DFT results

| formula | symmetry | system | method | result | observed |
|---|---|---|---|---|---|
| trigonal tin bismuth telluride SnBi4Te7 | P-3m1 | +3.6% equibiaxial strain in (0001) | rev-vdW-DF2 | volume 35.3 Å3/atom | - |
| zincite (ZnO) | - | - | DFT-PBEsol | electron band mass 0.13 m_e | electron mass 0.23 m_e (single crystal, bare mass, nearly isotropic, cyclotron resonance) |
| orthorhombic Pd2GeSi | Pmn21 | +2% equibiaxial strain in (100) | PET-OMat-S (machine-learned potential) | volume 15.9 Å3/atom | - |
| trigonal Co7GeSi | P3m1 | - | r2SCAN+rVV10 | N(E) within ~0.2 eV of E_F 0.773 states/eV per atom; spin polarization near the Fermi level -55.73 %; largest atomic spin magnetic moment 1.871 Bohr magnetons | - |